DFT results

a (213)-oriented tetragonal Be3 Ru1 surface [I4/mmm] was studied in DFT (r2SCAN), where its WF equals 4.67 eV. Within DFT (r2SCAN), the (110) surface of Fe4Ni5Zn [Pmmm] is found to have a WF of 4.85 eV. a (211)-oriented tetragonal Ca1 Cu4 P2 surface [P4_2/mnm] was studied in DFT (r2SCAN), where its WF equals 4.09 eV. The (301) surface of Co5Ni4 [I4/mmm] was studied in DFT (r2SCAN), where its WF equals 4.97 eV. a (01-11)-oriented trigonal Co2 Ga2 Ge1 surface [P-3m1] (ISPIN = 1) was studied in DFT (r2SCAN), where its WF equals 4.62 eV. Within DFT (r2SCAN), a (110)-oriented monoclinic B4 Ni5 Th2 surface [C2/m] (ISPIN = 1) is found to have a WF of 3.45 eV. Within DFT (r2SCAN), a (11-20)-oriented Chevrel-phase NaMo6Se8 surface is found to have a WF of 5.28 eV. a (130)-oriented orthorhombic Bi1 Cu1 Pt1 S2 surface [Cmc2_1] was studied in DFT (r2SCAN), where its WF equals 4.84 eV. Within DFT (r2SCAN), a (10-11)-oriented trigonal Cu2 P2 Zr1 surface [P-3m1] is found to have a WF of 4.21 eV. a (010)-oriented orthorhombic Fe1 Se5 V2 surface [Cmcm] was studied in r2SCAN+rVV10, where its WF equals 5.64 eV. a (10-12)-oriented hexagonal Ge3 Sc10 Te3 surface [P-62m] was studied in r2SCAN+rVV10, where its WF equals 3.53 eV. The (310) surface of Mg3InN [Pm-3m] was studied in DFT (r2SCAN), where its WF equals 3.58 eV. Within DFT (r2SCAN), a (10-16)-oriented hexagonal Pt2 Sn1 Y1 surface [P6_3/mmc] is found to have a WF of 3.55 eV. Within DFT (r2SCAN), a (10-11)-oriented rhombohedral Ca1 Cu3 Se3 surface [R-3] is found to have a WF of 5.23 eV. The (111) surface of Co4Be3Ge [P4/mmm] (no spin) was studied in r2SCAN+rVV10, where its WF equals 4.72 eV. Within DFT (r2SCAN), a (101)-oriented orthorhombic Ga1 Ir2 Sm2 surface [Immm] is found to have a WF of 3.00 eV. a (110)-oriented cubic Au2 Ca1 In1 surface [Fm-3m] was studied in r2SCAN+rVV10, where its WF equals 3.47 eV. a (231)-oriented tetragonal Ag4 Lu1 surface [I4/m] was studied in DFT (r2SCAN), where its WF equals 4.08 eV. a (11-20)-oriented hexagonal As2 Ca1 Ni2 Zr1 surface [P6_3/mmc] (ISPIN = 1) was studied in r2SCAN+rVV10, where its WF equals 3.94 eV. a (100)-oriented cubic Hf3 N3 Zr1 surface [I-43m] was studied in DFT (r2SCAN), where its WF equals 2.84 eV. Within DFT (r2SCAN), the (010) surface of TiSn2 [Fddd] is found to have a WF of 4.02 eV. Within DFT (r2SCAN), a (221)-oriented cubic Al3 Ga1 surface [Pm-3m] is found to have a WF of 4.14 eV. Within DFT (r2SCAN), a (100)-oriented cubic Au4 Ca1 Sn12 surface [Im-3] is found to have a WF of 4.30 eV. Within DFT (r2SCAN), the (100) surface of Fe3NiSi [P213] is found to have a WF of 4.42 eV.